{"compound": "Sr4Cu2Al3", "space_group": "C2/m", "method": "PET-OMat-S (machine-learned potential)", "formation energy [eV/atom]": -0.1}
{"compound": "delta′-NbN", "space_group": "P63/mmc", "system": "Sn substituting for Nb, 1 in 18", "method": "DFT (PBEsol)", "density of states within about 0.4 eV of the Fermi level [states/eV per atom]": 0.252}
{"compound": "SrPb2F6", "space_group": "Immm", "system": "neutral F vacancy (10-fold site), 36-atom cell", "method": "DD-RSH-CAM", "computed widest gap near the Fermi level [eV]": 4.362, "computed gap between filled and empty levels [eV]": 2.638, "net spin moment of the cell [μB]": 1, "largest spin moment on one atom [μB]": 0.096}
{"compound": "HfTiTe4", "space_group": "P2/m", "method": "rev-vdW-DF2", "volume [Å³/atom]": 28}
{"compound": "Mg3Cd5Te8", "space_group": "Pm", "system": "Bi on the Te site (Bi_Te) (site 4 of 8), 1/16 substitution", "method": "DFT (r2SCAN)", "substitution energy [eV]": 2.4}
{"compound": "ScNbB3(001) surface", "space_group": "Cmcm", "system": "7.8 Å thick film", "method": "DFT (r2SCAN)", "density of states within about 0.2 eV of the Fermi level [states/eV per atom]": 0.434}
{"compound": "CaGe2O5", "space_group": "P-1", "system": "H substituting for O (site 1 of 5), 1 in 20", "method": "WC", "remark": "doubtful: the moment doesn't fit the electron count, so bands are partly filled on this k-mesh", "net spin moment of the cell [μB]": 0.874, "largest spin moment on one atom [μB]": 0.237}
{"compound": "MoNiP", "space_group": "Pnma", "method": "hybrid DFT (HSE06)", "remark": "doubtful: it includes the strain energy of another functional's geometry", "formation energy [eV/atom]": -0.6}
{"compound": "CaY2Al9", "space_group": "R-3m", "method": "HSE12", "density of states within about 0.4 eV of the Fermi level [states/eV per atom]": 0.341}
{"compound": "In4AlPAs4", "space_group": "I-4m2", "system": "(100) surface, 8.4 Å film", "method": "hybrid DFT (HSE06)", "computed smallest direct gap [eV]": 1.686}
{"compound": "RbIF(001) surface", "space_group": "I4/mmm", "system": "10.3 Å thick film", "method": "DFT (r2SCAN)", "mean distance to the nearest neighbour [Å]": 2.856, "distance between the film's outermost nuclei [Å]": 8.788}
{"compound": "Li2IrBr6", "space_group": "P-31m", "method": "LAK", "remark": "doubtful: it includes the strain energy of another functional's geometry", "formation energy [eV/atom]": -1.1}
{"compound": "Zn3Ga2Ge3N8", "space_group": "P-4", "system": "neutral Ge-site vacancy (V_Ge) (site 2 of 2), 32-atom simulation cell, with respect to the elemental phases", "method": "TM", "remark": "doubtful: it includes the strain energy of another functional's geometry", "formation energy [eV]": 7.5}
{"compound": "Zr5Te6", "space_group": "P-3m1", "system": "Ru on the Zr site (Ru_Zr) (site 1 of 4), 1/15 substitution", "method": "DFT (r2SCAN)", "substitution energy [eV]": 3.5}
{"compound": "pentacopper silicide", "space_group": "Cm", "system": "Al on the Si site (Al_Si), 1/6 substitution", "method": "DFT (r2SCAN)", "density of states within about 0.4 eV of the Fermi level [states/eV per atom]": 0.279}
{"compound": "Ge3Si3C4", "space_group": "C2", "system": "Sb on the Si site (Sb_Si) (site 3 of 3), 1/15 substitution", "method": "GFN1-xTB (tight binding)", "density of states within about 0.4 eV of the Fermi level [states/eV per atom]": 0.085}
{"compound": "La2Ir4InAs3", "space_group": "P-4m2", "system": "neutral interstitial As (As_i), 30-atom simulation cell, with respect to the elemental phases", "method": "PET-OMat-S (machine-learned potential)", "formation energy [eV]": 1.1}
{"compound": "BaInSnH", "space_group": "P3m1", "system": "Ge on the In site (Ge_In), 1/9 substitution", "method": "DFT (r2SCAN)", "lattice constant a [Å]": 4.773, "lattice constant c [Å]": 5.420, "mean distance from the doped site to its nearest neighbour [Å]": 1.674, "change in volume per atom [%]": -0.589}
{"compound": "Ti4GaC2S", "space_group": "P-6m2", "method": "LAK", "density of states within about 0.4 eV of the Fermi level [states/eV per atom]": 0.314}
{"compound": "Y7Pd2S2(010) surface", "space_group": "Imm2", "system": "14.9 Å thick film", "method": "hybrid DFT (HSE06)", "density of states within about 0.2 eV of the Fermi level [states/eV per atom]": 0.840}
{"compound": "TaNb2Ag6", "space_group": "R-3m", "method": "r²SCAN+D3(BJ)+SOC", "volume [Å³/atom]": 17}
{"compound": "Zr3AlS", "space_group": "Cmcm", "system": "neutral Al on the Zr site (Al_Zr) (15-fold site), 30 atoms per supercell", "method": "AM05", "density of states within about 0.4 eV of the Fermi level [states/eV per atom]": 0.662}
{"compound": "rubidium hexafluorobismuthate(11-20) surface", "space_group": "R-3", "system": "15.7 Å thick film", "method": "r²SCAN+SOC", "ionization potential [eV]": 10.2}
{"compound": "Hf3Ir3Co3AlIn2", "space_group": "Imm2", "method": "DFT (r2SCAN)", "density of states within about 0.4 eV of the Fermi level [states/eV per atom]": 0.296, "spin polarisation near the Fermi level [%]": 70.15, "shear modulus (Hill average) [GPa]": 82.49, "Young's modulus (Hill average) [GPa]": 215.4, "largest spin moment on one atom [μB]": 1.345, "energy of mixing from HfIrCoAl and HfIrCoIn in the F-43m structure [meV/atom]": 0.746}
{"compound": "Au4InSn2Sb", "space_group": "Pmm2", "method": "DFT (r2SCAN)", "density [g/cm³]": 11.90, "mean distance to the nearest neighbour [Å]": 2.806, "mean distance from In to its 7 nearest neighbours [Å]": 2.983, "mean distance from Sn to its 7 nearest neighbours [Å]": 2.993}
{"compound": "Sc3O", "space_group": "P63/mcm", "system": "neutral Sc-site vacancy (V_Sc), 24-atom cell, Sc-rich growth conditions", "method": "DFT (PBEsol)", "formation energy [eV]": 2.3}
{"compound": "pseudobrookite magnesium dititanate", "system": "In on the Mg site (In_Mg), 1/6 substitution", "method": "DFT-LDA", "remark": "doubtful: the moment doesn't fit the electron count, so bands are partly filled on this k-mesh", "computed widest gap near the Fermi level [eV]": 2.855, "computed gap between filled and empty levels [eV]": 0.000, "experiment": "undoped MgTi2O5 (Cmcm): band gap = 3.6 eV (298 K)"}
{"compound": "Cu2CoCrO4", "space_group": "C2/m", "system": "F substituting for O (next to 3 Co and 1 Cu), 1 in 16", "method": "DFT (PBEsol)", "computed widest gap near the Fermi level [eV]": 0.349, "computed gap between filled and empty levels [eV]": 0.000}
{"compound": "Sc4As2PSe", "space_group": "P4/mmm", "method": "DFT-LDA", "volume [Å³/atom]": 19}
{"compound": "Ag2Zn8Ga(001) surface", "space_group": "C2/m", "system": "19.0 Å thick film", "method": "DFT (r2SCAN)", "work function [eV]": 4.2}
{"compound": "In3GaPSb3(11-20) surface", "space_group": "R3m", "system": "8.8 Å thick film", "method": "hybrid DFT (HSE06)", "ionization potential [eV]": 5.1}
{"compound": "KIrS2", "space_group": "R3m", "system": "As on the S site (As_S) (site 1 of 2), 1/14 substitution", "method": "rev-vdW-DF2", "substitution energy [eV]": 1.7}